Calculations on an O atom (bonded to 2 In and 1 Ga; 2.88 Å from the defect) at an O vacancy holding one H (charge -1; as H on metal; the missing O was bonded to 3 In and 1 Ga; nearest metals In at 1.6 Å, In at 1.8 Å, In at 2.2 Å, Zn at 3.5 Å and Ga at 3.6 Å) in amorphous InGaZnO4 with DFT-r2SCAN (remark: not checked against measurements; a learned potential made the glass; metals trap two of the electrons, and in HSE06 such forms are almost never as stable as charge +1; without the cell's charged background, about 0.2 eV higher per unit of positive charge; with the core hole its sign may differ) yield an initial-state oxygen 1s core-electron binding energy minus its mean value in the film without defects of -0.57 eV and an O 1s binding energy shift without final-state effects, relative to the same atom in the absence of the defect of 0.00 eV.